Simulation summary

Within r²SCAN+rVV10, the reaction O-Sn(OMe)3* + H2O → O-Sn(OH)(OMe)2* + MeOH (co-reactant's ligand exchange; following O-H* + Sn(OMe)4 → O-Sn(OMe)3* + MeOH; the grafted Sn is bonded to two O of the surface) on hydroxylated (111) surface of bixbyite-type In₂O₃, bearing 3.4 bridging OH groups per square nanometre (surface supercell of 1.78 nm²) is found to have a d(H–O) at the TS (bond formed) of 1.12 angstrom, a d(Sn–O) at the TS (bond formed) of 2.10 angstrom, a d(O–H) at the TS (bond cleaved) of 1.35 angstrom, a d(In–O) at the TS (bond cleaved) of 2.26 angstrom, a d(Sn–O) at the TS (bond cleaved) of 2.38 angstrom and a lower bound on the TS imaginary frequency of 290 cm-1.
The reaction NH3 → NH2* + H* (dissociative adsorption) on bare wurtzite ZnO(10-10) (1.34 nm² cell) was studied in r²SCAN+rVV10, where its TS bond length of the new H-O bond equals 1.17 angstrom, its TS bond length of the new N-Zn bond equals 1.94 angstrom, its TS bond length of the scissile H-N bond equals 1.36 angstrom and its TS imaginary frequency (lower bound) equals 844 cm-1.